Computed values

α-Al2O3 in R-3c, Zn incorporated on the Al sublattice, q = 0, S = 1/2, approximately C1 symmetry
functional: PBEsol on HSE06 geometries
remark: not a gapped ground state in this method
spin population summed over all Al atoms: 0.00 electrons
spin population summed over all O atoms: 0.86 electrons
spin population summed over all Zn atoms: 0.14 electrons

2H-AlN, defect pair of an Al vacancy defect and an interstitial H atom, Q = +1, S = 3/2, point group ~Cs
functional: r2SCAN on HSE06 geometries
remark: a state with opposed spins is lower; the ground state is unsure
spin population summed over all Al atoms: 0.01 electrons
spin population summed over all H atoms: 0.04 electrons
spin population summed over all N atoms: 2.94 electrons